First-principles data

- SrNiH4 in Cmcm: HSE06 calculated least direct gap 1.48 eV
- Ag6 Al4 Sr1 in P-6m2: r2SCAN width of hyperbolic range 0.00 eV, mean interband ε2 from 800 to 2500 nm 47